Calculated properties

Calculations on CrSbO$_{4}$ (I4$_{1}$md) (start: HSE06) with spin-polarised G₀W₀@HSE06 yield an energy of the lowest unoccupied d state relative to the CBM (G0W0 on HSE06) of 1.33 eV.